Computed values

Within harmonic transition-state theory on rev-vdW-DF2, the elementary step SiHCl* + * → SiCl* + H* on Mo(111) (remark: this method missed its lab check on barriers; only an estimate, as no saddle converged; a reactant or product has no intact minimum) is found to have a log10 kb (s⁻¹ per site, unit coverages) at 300 °C of 4.9.

cleavage of the bond between Ti and the CH3CH(CH2)CH3 ligand in Ti(CH3CH(CH2)CH3)Br3* giving TiBr3* and CH3CH(CH2)CH3* on Al-terminated γ-TiAl(110) was studied in harmonic transition-state theory on r²SCAN+rVV10//rev-vdW-DF2 (remark: the same calculation in rev-vdW-DF2 missed its lab check on barriers; the energy of spin polarization is rev-vdW-DF2's; the slab's lower magnetic state isn't used), where its log10 kb (s⁻¹ per site, unit coverages) at 300 °C equals 10.2.

the reaction C6H6* → cyclo[CCHCHCHCHCH]* + H* on Si-terminated tetragonal MoSi2(112) was studied in harmonic transition-state theory on RPBE//rev-vdW-DF2, where its log10 kb (s⁻¹ per site, unit coverages) at 300 °C equals -1.4 and its log₁₀ of the surface reaction probability per collision from the gas phase at 300 °C equals -11.6.

H atom transfer from adsorbed SiHCl3 to the Si-terminated C54-TiSi2(111) surface, leaving SiCl3* was studied in harmonic transition-state theory on r²SCAN+rVV10//rev-vdW-DF2 (remark: the same calculation in rev-vdW-DF2 missed its lab check on barriers; an earlier saddle may be higher; only an estimate, as no saddle converged), where its log10 kb (s⁻¹ per site, unit coverages) at 300 °C equals 6.8 and its log₁₀ of the surface reaction probability per collision from the gas phase at 300 °C equals -0.8.

Within harmonic transition-state theory on rev-vdW-DF2, the RuHCl(CO)3* + H* → RuCl(CO)3* + H2* step on the (0001) surface of Ru (remark: this method missed its lab check on barriers; only an estimate, as no saddle converged) is found to have a log10 kb (s⁻¹ per site, unit coverages) at 300 °C of 7.7.

Within harmonic transition-state theory on RPBE//rev-vdW-DF2, the formation of MoN* and H* from Mo(NH)* on the Mo/N-terminated β-Mo2N(001) slab is found to have a log10 kb (s⁻¹ per site, unit coverages) at 300 °C of 4.8.

SiHOCH3* dissociation to CH3O* + SiH* on TaSi2(10-12)-Si was studied in harmonic transition-state theory on optB88-vdW//rev-vdW-DF2 (remark: the same calculation in rev-vdW-DF2 missed its lab check on barriers), where its log10 kb (s⁻¹ per site, unit coverages) at 300 °C equals 8.7.

the bond-breaking step ZnCl2* → ZnCl* + Cl* on zinc-precovered rhodium (111), 11.9 Zn nm⁻² (in-plane cell area 1.01 nm²) was studied in harmonic transition-state theory on r²SCAN+rVV10//rev-vdW-DF2 (remark: the same calculation in rev-vdW-DF2 missed its lab check on clean surfaces' barriers; the surface itself rearranges; the layer rearranges into a higher form than its reference, and a lower one may exist; the slab's lower magnetic state isn't used), where its log10 kb (s⁻¹ per site, unit coverages) at 300 °C equals 13.1.